{"compound": "hydroxylated α-Al2O3(0001), with 15.3 bridging OH per nm²", "system": "F atom (bonded to Si; accepting 2 H bonds from O; one of 4 alike) of intact adsorbed SiF4, coverage 0.73 per nm²", "method": "r2SCAN ΔSCF on r2SCAN+rVV10 geometries", "remark": "its lab check passed, but had no case like this; a bond of the surface opens", "binding energy E_b of the fluorine 1s level with respect to the vacuum level of the surface without adsorbates (calibrated to one measured line) [eV]": 690.19}